DFT results

With PBEsol, we obtain for Zn2SSe [Cm] (+1% biaxial strain in the (100) plane, other dimensions held) a mean electron effective mass of 0.12 electron masses. With r²SCAN, we obtain for NaLaTi2O6 [P4/mmm] (remark: doubtful) a mean electron effective mass of 0.66 electron masses. Calculations on bismuth iron oxide (BiFeO3) [R3m, #160] with PBE yield a mean electron effective mass of 1.95 electron masses. Calculations on ordered Zn3Mo0.5W0.5N4 [Pm, #6] (ε_biax = +0.5% in the (010) plane) with PBEsol yield a mean electron effective mass of 1.49 electron masses. Calculations on Pb2S4SeZn3 [Imm2, #44] with PBE yield a mean electron effective mass of 1.59 electron masses. Calculations on ordered Ga0.5Al0.5BN2 [Cm, #8] with WC (remark: doubtful) yield a mean electron effective mass of 0.72 electron masses. With PBEsol, we obtain for Hf2PbS6Sr [Amm2, #38] a mean electron effective mass of 0.40 electron masses. Calculations on AsAuClGa [I212121, #24] with PBE+D3(BJ) yield a mean electron effective mass of 0.11 electron masses. Calculations on BSbO4 [I41/amd] with PBEsol yield a mean electron effective mass of 0.27 electron masses. Calculations on BiGaO3 [I4/mcm, #140] with PBEsol yield a mean electron effective mass of 0.24 electron masses. Calculations on BrGe2N [Pmn21, #31] with LDA yield a mean electron effective mass of 0.36 electron masses. With r²SCAN, we obtain for CdMgO3Zn [Cm, #8] (ε_biax = +1.5% in the (001) plane) a mean electron effective mass of 0.23 electron masses. With PBE, we obtain for ordered Ba0.5Sr0.5MnO3 [P-6m2, #187] ([1-100] axis strained uniaxially by -2.4%) (remark: not the ground state; doubtful: the gap is so narrow that the bands may be inverted) a mean electron effective mass of 0.83 electron masses. Calculations on Hf2KLaO6 [I-42m, #121] with r²SCAN (remark: doubtful) yield a mean electron effective mass of 2.14 electron masses. Calculations on AlGa2NP2 [P3m1, #156] with mBJ yield a mean electron effective mass of 0.22 electron masses. With vdW-DF-C09, we obtain for hafnium germanate (HfGeO4) [P-4m2, #115] a mean electron effective mass of 0.25 electron masses. With LDA, we obtain for CdS3Se3Zn5 [Cm, #8] (ε_biax = +3% in the (100) plane) a mean electron effective mass of 0.11 electron masses. With PBEsol, we obtain for Ba3N4O9Si6 [P3, #143] (ε_biax = +1.5% in the (0001) plane) a mean electron effective mass of 0.42 electron masses. With PBEsol, we obtain for Cs2Tl2BrCl5 [I4mm] (-3.6% uniaxial strain along [100]) a mean electron effective mass of 0.23 electron masses. With LDA, we obtain for Ge4S2SeTe [Pm] (+2% biaxial strain in the (001) plane) a mean electron effective mass of 0.18 electron masses. With r²SCAN, we obtain for TiPtS4 [P2/m] (on the lattice of ZrPtS4) (remark: doubtful) a mean electron effective mass of 1.34 electron masses. With r²SCAN, we obtain for β-Cu2HgI4 [I-42m] a mean electron effective mass of 0.24 electron masses. Calculations on F3Li2Na [Immm, #71] with PW91 yield a mean electron effective mass of 0.72 electron masses. With PBE+D3(BJ), we obtain for ordered WSe1.25Te0.75 [P3m1, #156] a mean electron effective mass of 0.48 electron masses. Calculations on zincblende carborundum (ε_biax = -3% in the (111) plane) with PBEsol yield a mean electron effective mass of 0.29 electron masses. Measurements on unstrained SiC (zincblende, F-43m) find an electron mass of 0.31 m_e. Calculations on ordered Ge0.2Si0.8 [R3m, #160] (ε_biax = +2% in the (10-10) plane) with GFN1-xTB (tight binding) (remark: doubtful: the gap is so narrow that the bands may be inverted) yield a mean electron effective mass of 0.37 electron masses. Calculations on Ga4InN6Y [P3m1, #156] (ε_biax = -0.5% in the (0001) plane) with PBEsol yield a mean electron effective mass of 0.15 electron masses. Calculations on ordered LiTa0.5Nb0.5O3 [C2/c, #15] with LDA yield a mean electron effective mass of 1.32 electron masses. Calculations on HgTiO3 [Imma] with LDA yield a mean electron effective mass of 0.44 electron masses. With optB88-vdW, we obtain for ordered Mg0.25Cd0.5Zn0.25Se [Cm, #8] a mean electron effective mass of 0.10 electron masses. With PBE, we obtain for InSeTeTl [Ima2, #46] (ε_biax = +2% in the (010) plane) a mean electron effective mass of 0.43 electron masses. With PBE, we obtain for w-BN [P63mc] (+1.5% biaxial strain in the (0001) plane) a mean electron effective mass of 0.42 electron masses.